Simulation summary

* RbPrO2 (R-3m), (10-14) surface plane: r2SCAN meta-GGA surface energy 0.5 J/m²
* Sr2ZnS3 (Pnma), antimony atom occupying a sulfur lattice site: the study of a defect (r2SCAN, against HSE06's band edges) defect's formation energy in mid-gap, under the growth that favours it 1.43 eV
* maslovite (BiPtTe), (100) surface plane: r2SCAN meta-GGA adsorption energy of CO by r2SCAN -0.84 eV
* MgFeIr (Imma), (101) surface plane: r2SCAN meta-GGA work function 3.4 eV
* Ti4Pb (I4/m), (110) surface: r2SCAN meta-GGA surface energy 1.6 J/m²
* TaNiSi (Pnma), (101) surface plane: the study of adsorption in HSE06 (starting from r2SCAN's structures) adsorption energy of H by HSE06 -1.076 eV
* aluminium antimonate (Cmmm): HSE06 hybrid DFT theoretical band gap 3.9 eV
* Ruddlesden–Popper Ba3Zr2O7: HSE06 hybrid DFT volume 16 Å³ per atom